Simulation summary

HISS predicts that In-deficient site (V_In) with 2 H added, close to the a-HfO2/a-In3GaZn2O8 interface (3.2 Å into the a-In3GaZn2O8 from interface 1) (remark: one site in one model; the passivant doesn't stay bonded at the defect; the same calculation in HSE06 missed its lab check) has a (+1/-1) charge transition level above the a-In3GaZn2O8 VBM of 1.41 eV. HSE06 gives oxygen vacancy with incorporated sulfur near the interface between amorphous Al2O3 and the amorphous In3GaZn2O8 beneath it (0.4 Å into the a-Al2O3 from interface 1) (remark: one site in one model; this method missed its lab check) a (+2/0) charge transition level above the a-In3GaZn2O8 VBM of 1.74 eV.